Crystal	Symmetry	Method	Density [g/cm³]	Energy above competing phases [meV/atom]
monoclinic Be8Si8Sb15N	C2, No. 5	HSEsol	4.94	135